| crystal | system | functional | remark | C_Q (e²qQ/h) of ¹⁷O [MHz] |
|---|---|---|---|---|
| a-InGaZnO₄ at a low density of 4.75 g/cm³ | O atom (bonded to 1 In and 2 Zn; 3.30 Å from the defect) at an O vacancy (charge 0; the missing O was bonded to 3 In and 1 Ga; nearest metals In at 1.6 Å, In at 2.2 Å, In at 2.5 Å, Ga at 2.6 Å and Zn at 3.4 Å) | LAK on r2SCAN geometries | such values missed their lab check; a learned potential made the glass | 4.49 |